r2SCAN+rVV10 gives a surface Zn atom (bonded to 3 O, and to Cl of the adsorbate; 0.1 Å above the adsorbate-free surface's top heavy atom) beside reacted SiMe3Cl (split into C3H9Si (on O) and Cl (on Zn)) on bare wurtzite ZnO(10-10) (coverage 0.75 per nm²) (remark: other products may be lower) a d_min(Zn–O) of 1.94 angstrom, a longest Zn–O bond of 2.10 angstrom and a bond length between surface Zn and adsorbate Cl of 2.35 angstrom.